Q: What does r2SCAN meta-GGA give for an O atom (bonded to 2 In and 2 Zn; 2.45 Å from the defect) at an O vacancy holding two H (charge +2; as one H on metal and a hydroxyl; the missing O was bonded to 2 In and 1 Zn; nearest metals In at 2.1 Å, Zn at 2.1 Å, In at 2.2 Å, Ga at 2.9 Å and Zn at 3.4 Å) in InGaZnO4 (amorphous, quench rate = 3 K/ps) (remark: not checked against measurements; a learned potential made the glass; without the cell's charged background, about 0.2 eV higher per unit of positive charge; with the core hole its sign may differ)?
A: The ΔE_B(O 1s, initial state) with respect to the pristine-film O average is 0.35 eV and the O 1s BE shift (initial state only, same atom, defective minus pristine) is 0.65 eV.

Task: estimate the r2SCAN meta-GGA result for an O atom (neighbours Ga at 1.83 Å (which has 4 O), Zn at 1.96 Å (4 O), Zn at 2.05 Å (4 O), In at 2.48 Å (6 O); 2.5 Å from the defect) at interstitial H (charge -1; as H on metal; nearest metals In at 1.8 Å, Zn at 1.9 Å, In at 2.3 Å, Ga at 2.5 Å and Zn at 3.4 Å) in amorphous In-Ga-Zn-O (In:Ga:Zn = 5:1:3) (remark: not checked against measurements; a learned potential made the glass; usually not the lowest form at this charge; without the cell's charged background, about 0.2 eV higher per unit of positive charge; with the core hole its sign may differ).
Answer: ΔE_B(O 1s, initial state) with respect to the pristine-film O average -0.20 eV and O 1s BE shift (initial state only, same atom, defective minus pristine) -0.48 eV

Task: estimate the r2SCAN meta-GGA result for an O atom (bonded to 2 In and 1 Zn; to 3 In and 1 Zn without the defect; 3.57 Å from the defect) at interstitial H (charge -1; as a hydroxyl; nearest metals In at 2.6 Å, Zn at 2.7 Å, In at 2.7 Å, In at 2.7 Å and In at 2.8 Å) in amorphous In-Ga-Zn oxide (In:Ga:Zn = 2:1:2) (remark: not checked against measurements; a learned potential made the glass; it may ionize in a larger cell; metals trap two of the electrons, and in HSE06 such forms are almost never as stable as charge +1; includes a lasting rearrangement of the glass; without the cell's charged background, about 0.2 eV higher per unit of positive charge; with the core hole its sign may differ).
Answer: ΔE_B(O 1s, initial state) with respect to the pristine-film O average -0.15 eV and O 1s BE shift (initial state only, same atom, defective minus pristine) -0.01 eV

Q: What does r2SCAN meta-GGA give for an O atom (neighbours Ga at 1.87 Å (which has 4 O), In at 2.13 Å (6 O), In at 2.16 Å (5 O)) in amorphous In-Ga-Zn-O (In:Ga:Zn = 4:2:3) (non-defective cell, melt-quench realization 6) (remark: not checked against measurements; a learned potential made the glass)?
A: The ΔE_B(O 1s, initial state) with respect to the pristine-film O average is -0.01 eV.